Calculated properties

At the r2SCAN level, a Zn atom (bonded to 4 O at 1.85 to 2.09 Å) in a-GaZnO (Ga:Zn = 2:1) (defect-free, quenched sample 8) (remark: such values missed their lab check; a learned potential made the glass) shows a ⁶⁷Zn quadrupole coupling C_Q (eQV_zz/h) of -26.7 MHz and a ηQ of 0.42.
According to HSE06 + one-dimensional multiphonon theory, Se on Zn's site in zinc-blende ZnSe (F-43m) (net spin 0 μB at charge +2 and 1 μB at charge +1) (remark: the carrier changes its orbital on the way; such values missed their lab check badly, and real capture can be far faster) has a direct MPE hole capture cross section at 300 K (initial charge +1) of 2.9e-19 cm², a direct MPE hole capture cross section at 150 K (initial charge +1) of 2.7e-21 cm², a direct MPE hole capture cross section at 450 K (initial charge +1) of 1.5e-18 cm², a direct multiphonon hole capture coefficient at 300 K for the defect in charge state +1 of 3.5e-12 cm³/s and an activation energy of the hole capture cross section near 300 K for charge state +1 of 0.13 eV.
According to optB86b-vdW, a bilayer of α-In2Se3-type In2S3 (fourfold side down) sliding from AbBcA BcCaB to AbBcA CaAbC stacking (sites lettered from the bottom, anions in capitals) (remark: not checked against measurements; rough, as the gap is nearly or fully closed; a layer's own planes slip at some shifts, so it may keep its form only by symmetry; this method probably binds layers somewhat too strongly) has an interlayer binding energy (in AbBcA BcCaB stacking) of 19.76 meV/Å².
According to r2SCAN+rVV10, ZnEt2 adsorbed on InP(100)-(2×2), ending in P dimers with one H each (coverage 0.72 per nm², intact) has a surface distortion energy of 0.01 eV, an adsorbate strain energy (distortion/interaction analysis) of 0.08 eV, an interaction energy between the distorted adsorbate and distorted surface of -0.92 eV and an E_ads,nl (nonlocal dispersion part of the adsorption energy) of -0.44 eV.
According to r2SCAN on r2SCAN+rVV10 geometries, a surface W atom (bonded to 10 W, and to 2 C of the adsorbate; 0.1 Å above the adsorbate-free surface's top heavy atom; one of 2 alike) beside the adsorbed product of the step CoCp2 → Co(C5H5)* + C5H5* on clean (110) surface of tungsten (coverage 0.88 per nm²) (remark: the product may have lower forms) has a Bader effective charge of tungsten in the ground state of 0.21 e and a net Bader charge of the core-ionized tungsten atom, core-hole charge included of -0.38 e.
At the r2SCAN level, Cl diffusion along the Σ9 (114)[1-10] symmetric tilt grain boundary in bcc Mo (remark: this method missed its lab check) shows an activation energy for migration of the Cl–vacancy pair on Mo sites along [1-10] of 1.47 eV, an activation energy for migration of the Cl–vacancy pair on Mo sites along [22-1] of 1.67 eV, a migration activation energy Em of interstitial(cy) Cl parallel to [1-10] of 1.31 eV and a migration activation energy Em of interstitial(cy) Cl parallel to [22-1] of 3.28 eV.
At the PBEsol ΔSCF on r2SCAN+rVV10 geometries level, an Al atom (bonded to O and 2 C, and to O of the surface) of intact adsorbed AlMe2(OiPr) on clean (-111)-oriented monoclinic ZrO₂ surface (coverage 0.75 per nm²) (remark: not checked against measurements) shows a ΔBE(Al 2p3/2) vs. Al bonded to O and 2 C in AlMe2(OiPr) gas of -1.18 eV.
At the PBEsol on r2SCAN geometries level, W_Al in cubic Al (Fm-3m) (remark: not checked against measurements) shows a solution energy of W relative to bulk W of -0.18 eV.
According to DD-PBE0 on HSE06 geometries, Pd_Ga in GaN (charge +1, spin 1, about C3v symmetry, nucleus: Ga with 4 N at 1.94 to 1.99 Å, 5.14 Å from the atom with the most spin) (remark: the isotropic part lacks core polarization) has an isotropic hf interaction constant a of ⁶⁹Ga of -2.64 MHz and a dipolar hyperfine coupling T(⁶⁹Ga) (A∥ = A_iso + 2T) of 0.08 MHz.
According to LAK on r2SCAN geometries, an O atom (bonded to 3 In and 1 Ga; 2.37 Å from the defect) at interstitial H (charge -1; as a hydroxyl; nearest metals In at 2.1 Å, In at 2.4 Å, In at 2.4 Å, In at 2.7 Å and In at 2.8 Å) in amorphous In-Ga oxide (In:Ga = 2:1) (remark: such values missed their lab check; a learned potential made the glass; the structure isn't a minimum in HSE06; it may ionize in a larger cell; metals trap two of the electrons, and in HSE06 such forms are almost never as stable as charge +1) has a ¹⁷O quadrupole coupling constant (C_Q) of 2.84 MHz.
According to r2SCAN, an O atom (bonded to 2 In and 2 Zn; 3.67 Å from the defect) at an O vacancy holding two H (charge +2; as one H on metal and a hydroxyl; the missing O was bonded to 3 In and 1 Zn; nearest metals Zn at 1.7 Å, In at 2.0 Å, In at 2.6 Å, In at 3.0 Å and In at 3.6 Å) in a-InZnO (In:Zn = 1:3) (remark: not checked against measurements; a learned potential made the glass; without the cell's charged background, about 0.2 eV higher per unit of positive charge; with the core hole its sign may differ) has an O 1s binding energy shift without final-state effects, relative to the O average in the defect-free film of -0.13 eV and an initial-state chemical shift of the O 1s XPS binding energy from the same atom's defect-free value of -0.12 eV.
At the PBE0-D3(BJ)/SMD//B3LYP-D4 level, hydrolytic cleavage of the silicon–oxygen bond of the SiO₂ model compound SiF₃-OSi(OSiH₃)₃ facilitated by aqueous H₃PO₄ (3 further explicit waters, etchant at 1 mol/L, associative path) (remark: this method missed its lab check; the change with temperature is unreliable) shows a log10(k_Eyring/s⁻¹) per bond at 80 °C with 1 mol/L etchant of 6.0 and a log10(k_Eyring/s⁻¹) per bond at 160 °C with 1 mol/L etchant of 5.2.
According to PBEsol ΔSCF on r2SCAN+rVV10 geometries, an N atom (bonded to 2 C and Hf, and to Si of the surface; one of 2 alike) of intact adsorbed Hf(NEtMe)4 on clean NiSi(010) slab (Miller indices referred to the Pnma cell with b shortest) (coverage 0.44 per nm²) (remark: not checked against measurements; the thin slab distorts; the surface is metastable, as it has a lower form) has a core-level N 1s binding-energy shift (relative to N bonded to 2 C and Hf in gaseous Hf(NEtMe)4, after adding the adsorbate-free surface's work function) of 1.32 eV.
According to rev-vdW-DF2, CH₃CCH adsorbed on the Ir (100) facet has a shortest C-Ir distance (adsorbate C, surface Ir) of 2.10 Å, a C-H bond length of the adsorbed species of 1.10 Å and a r_max(C–C), adsorbate-internal bonds of 1.50 Å.
At the binary-encounter-Bethe (BEB) theory on Hartree-Fock orbitals with an ωB97M-V threshold level, gaseous ZnMe(OCH2CF3) (name: methyl(2,2,2-trifluoroethoxo)zinc) (remark: this method missed its lab check) shows a maximum of the total ionization cross section σ_ion(E) for electron collisions of 13.2 Å².
At the optB88-vdW//rev-vdW-DF2 level, BH2F adsorbed on Rh(100) (remark: the same calculation in rev-vdW-DF2 missed its lab check; some starts fell apart, so it may be short-lived) shows a ΔE_ads (negative for stable adsorption) of -0.14 eV and a formation energy relative to BH₃(g), HF(g) and H₂(g) of -1.59 eV.
According to LAK on r2SCAN geometries, an O atom (bonded to 2 Ga and 2 Zn; 2.73 Å from the defect) at interstitial H (charge +1; as a hydroxyl; nearest metals Ga at 2.2 Å, Zn at 2.4 Å, Zn at 2.6 Å, Ga at 2.9 Å and In at 2.9 Å) in amorphous In-Ga-Zn-O (In:Ga:Zn = 2:1:3) (remark: such values missed their lab check; a learned potential made the glass) has a ¹⁷O quadrupole coupling constant (C_Q) of -2.95 MHz.
According to transition-state theory on RPBE//r2SCAN+rVV10, the etch step (*Ge)2(*SiH)Ge• + CH3F(g) → (*Ge)2(*SiH)GeF + CH3(g) (the dangling bond taking F from CH3F) on Si0.5Ge0.5(100)-(2×1), with one H on each dimer atom (1.22 nm² cell) (remark: r2SCAN+rVV10 missed its lab check on barriers; one random arrangement of the alloy; semilocal DFT tends to lower or remove radicals' barriers) has a base-10 logarithm of the reaction rate in s⁻¹ per unoccupied site, starting from the gaseous reactant at 1 Torr and 25 °C of -11.8, a base-10 logarithm of the reaction rate in s⁻¹ per unoccupied site, starting from the gaseous reactant at 1 Torr and 250 °C of -4.9 and a base-10 logarithm of the reaction rate in s⁻¹ per unoccupied site, starting from the gaseous reactant at 1 Torr and 600 °C of -0.9.
According to rev-vdW-DF2, SiH₂Cl₂(ads) → SiHCl₂(ads) + H(ads) on Si-terminated TaSi₂(10-12), CH₃-precovered at 7.9 nm⁻² (1.53 nm² cell) (remark: not checked against measurements; the surface itself rearranges; an adsorbed state may be short-lived; it may split as it lands; the layer rearranges into a higher form than its reference, and a lower one may exist; the layer has a lower arrangement that the search missed) has a ΔE of reaction with adsorbates at infinite separation of -0.51 eV.
At the r2SCAN+rVV10 level, O adsorbed on clean GaAs(110), coverage 13.3 nm⁻² (1.35 nm² cell) (remark: a rebuilt layer, which a real surface needn't reach) shows an average Bader charge, before surface modification, on surface Ga atoms that receive 1 added O of 0.73 e, an avg. Bader partial charge, surface Ga carrying 1 added O, after modification of 1.09 e, an average initial length of the Ga–As back bonds left unbroken by the modification, for surface Ga atoms that bond to 1 added O of 2.460 Å and a mean d(Ga–As) of intact back bonds, post-modification, surface Ga with 1 added O of 2.448 Å.
At the r2SCAN level, an O atom (bonded to 1 In and 3 Zn at 1.97 to 2.10 Å) in amorphous In-Ga-Zn-O (In:Ga:Zn = 5:1:6) (defect-free, quenched sample 5) (remark: such values missed their lab check; a learned potential made the glass) shows a ¹⁷O quadrupole coupling constant (C_Q) of -2.89 MHz and a ηQ of 0.86.
At the r2SCAN level, the (01-11) surface of SiO2 (P3121) (α-quartz structure, 16.7 Å slab, relaxed in the 1×1 cell, cut between atomic planes 0.94 Å apart, with O outermost on both sides, for the O atom 0.71 Å below the outermost atom) (remark: the slab may have begun to change phase, so it may depend on the thickness; the clean faces are a reconstruction, which may need heat to form; may depend on the slab's thickness; the indices depend on the axes' setting, which may be turned 180° about c from the usual one) shows an outward displacement from the ideal bulk position of 0.81 Å, a displacement parallel to the surface from the ideal bulk site of 0.85 Å, a q_Bader of -1.62 e and a shortest oxygen-silicon distance of 1.611 Å.
At the HSE06-D3(BJ)//r2SCAN+rVV10 level, the etch step (*Si)2(*SiF)GeF + F(g) → (*Si)(*SiF)GeF2 + *Si• (F• breaking the Ge-Si back bond, from the Ge side; Ge in place of the reacting Si atom) on Si(100)-(2×1) slab fully F-capped at the dimers, one F per dimer atom (1.18 nm² cell) (remark: not checked against measurements; its electronic state is in doubt) shows an energy change from the separated reactants to the product of -2.65 eV.
According to PBEsol on HSE06 geometries, a Si dangling bond (backed by two Si and one O) (charge 0; spin moment 1 μB; 0.5 Å into the Si from the interface; nearest its centre are Si at 0.0 Å, O at 1.7 Å and Si at 2.4 Å) in a stack of HfO₂/Si(001) (remark: atoms' shifts narrowly missed their lab check; one small model of the interface) has a defect-induced initial-state Si 2p binding-energy shift averaged over 2 atoms 4.1 Å from the defect center of 0.01 eV.